Simulation summary

r2SCAN predicts that orthorhombic AgMnZrS4 (Imma, no. 74) has a mean Bader basin volume (Ag) of 21.4 Å³, a mean Bader basin volume (Mn) of 10.6 Å³, a mean Bader basin volume (Zr) of 12.5 Å³ and a mean Bader basin volume (S) of 25.7 Å³.